DFT results

Within r2SCAN, the Vac_Cl⁰ defect (site 1 of 2) in LiAgPb₂Cl₆ (R3, rhombohedral) (supercell size: 40 atoms, reference: pure elements) is found to have a formation energy of 3.3 eV.

Within PET-OMat-S (machine-learned potential), Cs4Mg2Cd2SbAs3 (Fmm2) is found to have a bulk modulus of 16 GPa.

Pb₃Sn₂Se₂Te₃ (R3m, rhombohedral) was studied in HSE06, where its calculated widest gap near the Fermi level equals 0.605 eV and its calculated gap between filled and empty levels equals 0.605 eV.

SrAu₂Cu(11-20) (R-3m, rhombohedral) (slab thickness = 11.1 Å) was studied in LDA (remark: doubtful: it includes the strain energy of another functional's geometry), where its surface energy equals 1.0 J/m².

Within r2SCAN+rVV10, the Vac_Te⁰ defect (site 3 of 6) in TiMo₃Se₂Te₆ (P3m1, trigonal) (supercell size: 36 atoms, reference: pure elements) is found to have a formation energy of 2.9 eV.

Ga substituting for Mg (10-fold site) in Mg4AuSn (R-3m) (1 in 16) was studied in r2SCAN, where its lattice constant a equals 4.644 Å, its lattice constant c equals 22.65 Å, its mean distance from the doped site to its 10 nearest neighbours equals 3.027 Å and its change in volume per atom equals -1.104 %.

Within HSE06+D3, a sheet of Bi2Te3 (R3m) (2 layers) is found to have a calculated smallest direct gap of 1.038 eV and a hole mass (harmonic mean over directions) of 0.559 m_e. As measured, bulk Bi2Te3 (R-3m) has a smallest direct gap of 0.18 eV.

Within HSE06, VWGe₄(110) (P4/mmm, tetragonal) (slab thickness = 4.6 Å) is found to have a calculated band gap of 0.0 eV.

A (110) slab of MgNbCo₂ (slab thickness of about 9 Å) was studied in optB86b-vdW, where its work function equals 4.4 eV.

Sc₅Te₃ (P6₃/mcm, hexagonal) was studied in HSE06, where its elastic constant C33 equals 157.4 GPa, its elastic constant C44 equals 26.33 GPa and its Poisson's ratio (Hill average) equals 0.304.

The Y_V defect (site 1 of 3) in Ba₂V₃O₉ (P2₁, monoclinic) (1 in every 6 substituted) was studied in r2SCAN, where its net spin moment of the cell equals 0.000 μB.

Within PBEsol, the (10-10) surface of Ti2ZnAl3 (P63/mmc) (4.4 Å film) is found to have a surface energy of 1.8 J/m².

The Sᵢ⁰ defect in ordered Hf₀.₅Ti₀.₅S₂ (P2₁/m, monoclinic) (cell size N_atoms = 36) was studied in PBEsol+DMFT, where its largest lasting moment of a d shell in the paramagnet equals 0.043 μB and its largest instantaneous moment of a d shell equals 1.415 μB.

MgCd3Se3Te (P3m1) was studied in HSE06, where its volume equals 30 Å³ per atom.

SnZnSeTe (P6₃mc, hexagonal) was studied in rVV10, where its electron effective mass equals 0.10 electron masses.

PdSnS(001) (P2₁3, cubic) (slab thickness = 12.2 Å) was studied in HSE06, where its ionization energy equals 5.3 eV.